First-principles data

When an O atom (bonded to 1 In and 2 Ga; 3.89 Å from the defect) at interstitial H (charge +1; as a hydroxyl; nearest metals Ga at 2.4 Å, Zn at 2.4 Å, Zn at 2.5 Å, Zn at 2.8 Å and Ga at 2.9 Å) in amorphous-phase InGaZnO₄ is calculated with r²SCAN (remark: not checked against measurements; a learned potential made the glass; without the cell's charged background, about 0.2 eV higher per unit of positive charge; with the core hole its sign may differ), the initial-state O 1s core-level binding energy shift relative to the O average in the defect-free film is -0.48 eV and the change in the atom's initial-state O 1s binding energy on introducing the defect is 0.00 eV.
When interstitial P (Pᵢ) diffusion in elemental rhodium (Fm3̄m) (at the highest-energy saddle point for 3D diffusion, P coordinated by 4 Rh) is calculated with r²SCAN, the q_Bader(P) is 0.90 e and the Bader atomic volume of phosphorus is 9.1 Å³.
When an O vacancy near the interface of amorphous Al2O3 on amorphous InGaZn4O7 (0.4 Å into the amorphous Al2O3 from interface 2, total charge +1, reaction: H in the O vacancy → the vacancy + H on a nearby anion) is calculated with r2SCAN + harmonic transition-state theory (remark: one path at one site in one model; only H's modes are counted; no tunnelling; not checked against measurements), the factor by which the forward reaction is faster with hydrogen than with deuterium at 125 °C is 1.9, the factor by which the forward reaction is faster with hydrogen than with deuterium at 400 °C is 1.6, the kinetic isotope effect on the reverse rate constant, kH/kD, at 125 °C is 4.3 and the kinetic isotope effect on the reverse rate constant, kH/kD, at 400 °C is 2.5.
We ran HSE06 on r2SCAN geometries on an In atom (bonded to 6 O; 3.61 Å from the defect) at interstitial H (charge -1; as H on metal; nearest metals In at 1.8 Å, In at 2.0 Å, Zn at 3.0 Å, Zn at 3.0 Å and Zn at 3.2 Å) in amorphous 1:1:4 indium-gallium-zinc oxide (remark: such values missed their lab check, which had only other elements; a learned potential made the glass; usually not the lowest form at this charge; includes a lasting rearrangement of the glass) and found that its C_Q(¹¹⁵In) is 277 MHz.
When gaseous Zr(MeCp) (name: (methylcyclopentadienyl)zirconium) is calculated with PBE0-D3(BJ)//ωB97X-D3(BJ) (remark: the doublet is spin-contaminated, so the true gap may differ much; a ground state's spin is unsure), the electronic energy of the doublet relative to the quartet is 0.24 eV.
We ran r²SCAN on O at the Mo(110)/TiN(111) coincidence interface with Ti-terminated TiN (Γ = 1/0.98 atoms/nm², 14:13 interface supercell, twisted by 0.8°, TiN lattice strained 0.2% and -2.7%) (remark: this method missed its lab check; an idealized interface, with no sites tried inside the TiN) and found that its Rice-Wang ΔW_sep per solute, solute retained on the cleaved Mo surface (< 0 embrittling) is -0.83 eV and its ΔW_sep (solute on the Mo fracture surface) is -0.14 J/m^2.
When gaseous RhCl2 (name: rhodium dichloride) is calculated with CCSD(T)//ωB97X-D3(BJ) (remark: not checked against measurements; a ground state's spin is unsure), the adiabatic ionisation potential (AIP) is 10.12 eV.
We ran HSE06 on r2SCAN geometries on an O atom (bonded to 4 Ga; 2.89 Å from the defect) at an O vacancy holding two H (charge 0; as two H on metals; the missing O was bonded to 3 Ga; nearest metals Ga at 1.6 Å, Ga at 1.8 Å, Ga at 2.7 Å, Ga at 2.8 Å and Ga at 3.4 Å) in amorphous Ga2O3 (remark: such values missed their lab check; a learned potential made the glass) and found that its nuclear quadrupole coupling constant C_Q of ¹⁷O is -1.69 MHz.